Formula, Symmetry, measured, Functional, E_f [eV/atom]
Sb2O5, Cmcm, "Sb2O5 (C2/c): formation enthalpy = -971.9 kJ/mol, or -1.439 eV/atom (298 K)", r2SCAN meta-GGA, -1.33
Li2EuYF8, I-4, -, r2SCAN meta-GGA, -3.89